vanadium in place of an hafnium atom in amorphous Hf41Si11N48, averaged over the different sites by RPBE on r2SCAN geometries (remark: not checked against measurements; a learned potential made the glass) => E_sub (vs. bulk V and bulk Hf) 1.67 eV
boron in place of an tungsten atom in amorphous W4N, averaged over the different sites by RPBE on r2SCAN geometries (remark: not checked against measurements; a learned potential made the glass) => E_sub (vs. bulk B and bulk W) 0.70 eV